Q: What does RPBE//r2SCAN+rVV10 give for the reaction Bi (adatom) + Sb (top layer) → Bi (top layer) + Sb (adatom) (incorporation of an adatom) on clean GaSb(110) (1.58 nm² cell) (remark: not checked against measurements)?
A: The incorporation energy E_inc, negative for favourable incorporation is 0.21 eV.